First-principles data

Crystal & Symmetry & Case & Method & Near-Fermi-level density of states (DOS, window half-width ≈ 0.2 eV) [states/eV per atom] \\
\hline
Si3CGe2 & P3m1 & (11-20) surface, 5.4 Å film & LDA & 0.412 \\